DFT results

compound	system	theory	remark	result
cyclo[CH₂CH₂CH₂CHCH]* → cyclo[CH₂CH₂CHCHCH]* + H* on Ir(211)	-	RPBE//rev-vdW-DF2	-	Ea from the adsorbed reactant 0.27 eV; transition-state energy referenced to the vapour-phase reactant -0.78 eV
*CH₃CH₂CH → *CH₃CH₂C + *H on Mo₃Si(110) (Si-terminated)	-	optB88-vdW//rev-vdW-DF2	the same calculation in rev-vdW-DF2 missed its lab check	Ea from the adsorbed reactant 0.44 eV
cyclo[C(CH₂CH₂)CHCHCHCH]* → cyclo[C(CHCH₂)CHCHCHCH]* + H* on Ru(101̄1)	-	optB88-vdW//rev-vdW-DF2	the same calculation in rev-vdW-DF2 missed its lab check	Ea from the adsorbed reactant 0.28 eV
the reaction SiN(CH3)2* → N(CH3)2* + Si* on Si-terminated HfSi(210) (axes b < c < a)	-	optB88-vdW//rev-vdW-DF2	the same calculation in rev-vdW-DF2 missed its lab check	Ea from the adsorbed reactant 0.83 eV
MoCl₄* → MoCl₃* + Cl* on the Mo/N-terminated β-Mo₂N(001) surface	-	optB88-vdW//rev-vdW-DF2	the same calculation in rev-vdW-DF2 missed its lab check; it probably has a faster way to split	Ea from the adsorbed reactant 0.65 eV; transition-state energy referenced to the vapour-phase reactant -5.35 eV
reaction chain-C6* → CCCCC* + C* on Al-terminated γ-TiAl(110)	chain-C6: a chain of bare carbon atoms	RPBE//rev-vdW-DF2	the surface itself rearranges; a much lower path may exist	Ea from the adsorbed reactant 1.46 eV
CHCHC(a) → CHC(a) + CH(a) on the molybdenum (110) surface	-	RPBE//rev-vdW-DF2	-	Ea from the adsorbed reactant 0.39 eV
reaction CH₃NCH(a) → CH₂NCH(a) + H(a) on IrSi(011), Si termination, b < a < c axis convention	-	optB88-vdW//rev-vdW-DF2	the same calculation in rev-vdW-DF2 missed its lab check	Ea from the adsorbed reactant 1.31 eV
decomposition of chemisorbed or physisorbed SiH₃F to surface-bound SiH₂F and H on Si/Ti-terminated Ti₅Si₃(0001)	-	optB88-vdW//rev-vdW-DF2	the same calculation in rev-vdW-DF2 missed its lab check; the program warned about an electronic state; the saddle has no imaginary mode on a rigid slab; the barrier may be too low, as DFT didn't follow the whole path; it probably has a faster way to split; the saddle is mainly another motion than the bond's breaking	Ea from the adsorbed reactant 0.52 eV
splitting of surface-bound SiIOC(CH₃)(CHC(CH₃)(O)) into surface-bound acac and SiI fragments on the CoSi₂(111) slab terminated by silicon	acac: acetylacetonate	RPBE//rev-vdW-DF2	-	Ea from the adsorbed reactant 1.12 eV
dissociation of adsorbed CH₃OH into CH₃O* and H* on Si-terminated t-WSi₂(112) (tetragonal)	-	RPBE//rev-vdW-DF2	-	Ea from the adsorbed reactant 0.51 eV; transition-state energy referenced to the vapour-phase reactant 0.30 eV
CO* -> C* + O* on Si-terminated TaSi₂(101̄2)	-	RPBE//rev-vdW-DF2	-	Ea from the adsorbed reactant 1.42 eV; transition-state energy referenced to the vapour-phase reactant 0.39 eV
HCl* + * → Cl* + H* on Al/Co-terminated CoAl(110), with * a surface site	-	RPBE//rev-vdW-DF2	the saddle is mainly another motion than the bond's breaking	Ea from the adsorbed reactant 0.22 eV; transition-state energy referenced to the vapour-phase reactant 0.21 eV
Cl–H bond scission of HCl* to Cl* + H* over the Al termination of θ-CuAl₂(001)	-	r2SCAN+rVV10//rev-vdW-DF2	the same calculation in rev-vdW-DF2 missed its lab check	Ea from the adsorbed reactant 0.05 eV; transition-state energy referenced to the vapour-phase reactant -0.18 eV
*CH₃C(C)CH₃ → *CH₃C(C)CH₂ + *H on Mo₅Si₃(110) (Si-terminated)	-	optB88-vdW//rev-vdW-DF2	the same calculation in rev-vdW-DF2 missed its lab check	Ea from the adsorbed reactant 1.05 eV
*SiClF₃ → *SiF₃ + *Cl on NiSi₂(111) (Si-terminated)	-	optB88-vdW//rev-vdW-DF2	the same calculation in rev-vdW-DF2 missed its lab check	Ea from the adsorbed reactant 0.70 eV; transition-state energy referenced to the vapour-phase reactant 0.35 eV
*AlClF₂ → *AlF₂ + *Cl on Al₃Ta(110) (Al-terminated)	-	rev-vdW-DF2	this method missed its lab check	Ea from the adsorbed reactant 0.76 eV; transition-state energy referenced to the vapour-phase reactant -1.68 eV
*TiHF₃ → *TiF₃ + *H on Al₃Ti(110) (Al-terminated)	-	optB88-vdW//rev-vdW-DF2	the same calculation in rev-vdW-DF2 missed its lab check	Ea from the adsorbed reactant 0.89 eV
reaction RhO(EtCp)* → RhO* + (EtCp)* on Rh(111)	-	r2SCAN+rVV10//rev-vdW-DF2	the same calculation in rev-vdW-DF2 missed its lab check; DFT didn't follow the whole path; the slab's lower magnetic state isn't used	Ea from the adsorbed reactant 0.78 eV
*RuO₂ → *RuO + *O on RuAl(100) (Al-terminated)	-	RPBE//rev-vdW-DF2	an earlier saddle may be higher; only an estimate, as no saddle converged	Ea from the adsorbed reactant 0.71 eV; transition-state energy referenced to the vapour-phase reactant -4.69 eV
decomposition of surface-bound CCN to C2* and N* on Ru/Si-terminated CsCl-type RuSi (110)	-	r2SCAN+rVV10//rev-vdW-DF2	the same calculation in rev-vdW-DF2 missed its lab check; a much lower path may exist	Ea from the adsorbed reactant 2.23 eV
decomposition of adsorbed Ta((CH₃)₃CN)(NH) to adsorbed Ta(NH) and (CH₃)₃CN on the nitrogen-terminated (101̄1) surface of ε-TaN	-	rev-vdW-DF2	this method missed its lab check; the saddle has no imaginary mode on a rigid slab	Ea from the adsorbed reactant 1.29 eV
decomposition of chemisorbed or physisorbed Al(CH₃)₂Br to surface-bound Al(CH₃)₂ and Br on Al/Sc-terminated Al₃Sc(111)	-	r2SCAN+rVV10//rev-vdW-DF2	the same calculation in rev-vdW-DF2 missed its lab check; the saddle is mainly another motion than the bond's breaking	Ea from the adsorbed reactant 0.22 eV; transition-state energy referenced to the vapour-phase reactant -1.31 eV
decomposition of chemisorbed or physisorbed AlH₂(CH₃) to surface-bound AlH(CH₃) and H on Al/Ni-terminated NiAl(110)	-	rev-vdW-DF2	this method missed its lab check	Ea from the adsorbed reactant 0.03 eV; transition-state energy referenced to the vapour-phase reactant -2.14 eV
CH₃C(N)NC(CH)O(a) → CH₃C(N)N(a) + CHCO(a) on the copper (111) surface	-	rev-vdW-DF2	this method missed its lab check	Ea from the adsorbed reactant 1.02 eV
dissociation of adsorbed HCO into CH* and O* on Si-terminated t-MoSi₂(112) (tetragonal)	-	optB88-vdW//rev-vdW-DF2	the same calculation in rev-vdW-DF2 missed its lab check	Ea from the adsorbed reactant 0.80 eV
reaction (Cp)* → CHCHCHCHCH* on Si-terminated PtSi(011) (axes b < a < c)	-	r2SCAN+rVV10//rev-vdW-DF2	the same calculation in rev-vdW-DF2 missed its lab check	Ea from the adsorbed reactant 1.89 eV
reaction cyclo[CH2CHCHCHCHCH]* → C6H6* + H* on Si-terminated C49-TiSi2(021) (axes a < c < b)	-	RPBE//rev-vdW-DF2	the surface itself rearranges	Ea from the adsorbed reactant 0.28 eV
the reaction CHNCH* → HCN* + CH* on Al/Ir-terminated IrAl(110)	-	rev-vdW-DF2	this method missed its lab check	Ea from the adsorbed reactant 1.46 eV
reaction Nb(CH3NCH2)(N(CH3)2)* → Nb(N(CH3)2)* + CH3NCH2* on Si-terminated NbSi2(10-12)	-	RPBE//rev-vdW-DF2	the saddle has no imaginary mode on a rigid slab	Ea from the adsorbed reactant 1.04 eV
surface reaction SiFN(CH₃)₂* → SiN(CH₃)₂* + F* on the Si-terminated MnP-type RhSi(011) surface (axes b < a < c)	-	optB88-vdW//rev-vdW-DF2	the same calculation in rev-vdW-DF2 missed its lab check	Ea from the adsorbed reactant 0.86 eV
decomposition of chemisorbed or physisorbed CH₃C(CH₂)CH₂ to surface-bound CH₃C(CH)CH₂ and H on N/Ti-terminated TiN(100)	-	optB88-vdW//rev-vdW-DF2	the same calculation in rev-vdW-DF2 missed its lab check	Ea from the adsorbed reactant 2.07 eV